DFT-r2SCAN gives AgZnSb (Aem2, No. 39) a field gradient Vzz (Ag) of 13.3 ×10²¹ V/m², a field gradient's asymmetry (Ag) of 0.17, a field gradient Vzz (Zn) of -4.38 ×10²¹ V/m², a field gradient's asymmetry (Zn) of 0.48, a quadrupole coupling size (Zn) of 12.9 MHz and a highest NQR line (Zn) of 3.73 MHz.
DFT-r2SCAN predicts that MgAu₆Zn₅ (Cmmm, No. 65) has an interband ε2 (0.5 eV) of 73, an interband ε2 (0.75 eV) of 24, an interband ε2 (1 eV) of 22, an interband ε2 (1.25 eV) of 14, an interband ε2 (1.5 eV) of 9.9 and an interband ε2 (2 eV) of 16.
r2SCAN+rVV10 predicts that ordered SrSe₀.₂S₀.₈ (C2/m, No. 12) has a mean electron mass of 0.41 m_e.
DFT-r2SCAN gives AgTaF₆ (R-3, No. 148) a nearest neighbours (Ta–F) of 1.91 Å and a nearest neighbours (Ag–F) of 2.45 Å.
DFT-r2SCAN gives LaPt₂Cu (R-3m, No. 166) a nearest neighbours (Pt–Cu) of 2.58 Å and a nearest neighbours (La–Pt) of 3.03 Å.
DFT-r2SCAN gives LaCu₂Ga₂ (I4/mmm, No. 139) an energy of formation of -0.44 eV/atom.
DFT-r2SCAN predicts that Ta₇Nb₂Pd (P-1, No. 2) has an energy of formation of -0.04 eV/atom.
DFT-r2SCAN predicts that K₄CuV₅O₁₅Cl (P4, No. 75) has a mean electron mass of 20.00 m_e.
DFT-r2SCAN predicts that PdPtAuBi (F-43m, No. 216) has a unscreened plasma energy of free electrons of 5.69 eV, a lowest plasmon of 11.25 eV, a sunlight absorbed by an opaque piece of 39 %, a daylight through a 10 nm film of 19 % and a mean interband ε2 from 800 to 2500 nm of 33.
DFT-r2SCAN gives Mg₃Ga₁₂Al (P4/mmm, No. 123) a shear modulus of 15.3 GPa, a Young's modulus of 42.4 GPa, a Poisson ratio of 0.38, a density of 5.51 g/cm³, a hydrostatic bulk modulus of 60.3 GPa and a universal anisotropy index of 0.08.
DFT-r2SCAN predicts that BaPt₂ZnIn (I-4m2, No. 119) has a field gradient Vzz (Ba) of 7.97 ×10²¹ V/m², a field gradient's asymmetry (Ba) of 0.00, a quadrupole coupling size (Ba) of 45.5 MHz, a highest NQR line (Ba) of 22.8 MHz, a field gradient Vzz (Zn) of 1.31 ×10²¹ V/m² and a field gradient's asymmetry (Zn) of 0.00.
DFT-r2SCAN predicts that Sc₄PdPt₂ (R-3m, No. 166) has a colour CIELAB (L*) of 71, a colour CIELAB (a*) of 2, a colour CIELAB (b*) of 12 and a colour CIELAB (C*) of 12.